Computed values

[r2SCAN+rVV10] GeAs₂Se₄ (10-17) (R-3m, rhombohedral), top layer Se, then GeAs₂Se₂: surface energy = 0.31 J/m²
[DFT-r2SCAN] WTa₁₀ (010) (C2/m, monoclinic), top layer WTa10, then WTa10: surface energy = 2.64 J/m²
[DFT-r2SCAN] CoPu₃ (010) (Cmcm, orthorhombic), top layer Pu, then 2 Pu: surface energy = 0.83 J/m²
[DFT-r2SCAN] cubic double perovskite OsBa₂NaO₆ (110), top layer 2 O, then NaBa₂OsO₂: surface energy = 0.74 J/m²
[DFT-r2SCAN] Sc₂Se₂S (131) (C2/m, monoclinic), top layer S, then Sc₄Se₄: surface energy = 0.51 J/m²
[DFT-r2SCAN] sodium tetrafluoroaluminate (001) (Cmcm, orthorhombic), top layer half a layer of F, then NaAlF: surface energy = 0.76 J/m²
[DFT-r2SCAN] hcp holmium (10-10), top layer Ho, then Ho: surface energy = 1.13 J/m²
[DFT-r2SCAN] Pd₅ScS (100) (P4/mmm, tetragonal), top layer half a layer of ScPd₂, then Pd₃S: surface energy = 1.42 J/m²
[r2SCAN+rVV10] wurtzite cadmium telluride (21-30) (P6₃mc, hexagonal), top layer CdTe, then CdTe: surface energy = 0.34 J/m²
[DFT-r2SCAN] LuNi4Au (F-43m), (100) surface, ending in half a plane of Au over 2 Ni: surface energy = 2.05 J/m²
[r2SCAN+rVV10] Sr3Ge2As4 (P21/c), (100) surface, ending in Sr (out of SrGe) over half a plane of As, Ge, 2 Sr, Ge (out of SrGe) and As: surface energy = 1.02 J/m²
[DFT-r2SCAN] lithium oxide (101) (Pnma, orthorhombic), top layer Li₂O, then Li (remark: The electron affinity lies outside the usual range, so it may be wrong): surface energy = 1.02 J/m²
[DFT-r2SCAN] scheelite-type hafnium silicate (101), top layer O, then Si, O, O and HfO: surface energy = 1.87 J/m²
[DFT-r2SCAN] rock-salt lutetium monoselenide (111) (Fm-3m, cubic), top layer half a layer of Se, then Lu: surface energy = 0.79 J/m²
[DFT-r2SCAN] Cu₃Sr₂ (001) (Cmcm, orthorhombic), top layer Cu3Sr2, then Cu3Sr2: surface energy = 0.78 J/m²
[r2SCAN+rVV10] VO(S2O7)(SO4) (P-1), (010) surface, ending in O over O and O: surface energy = 0.12 J/m²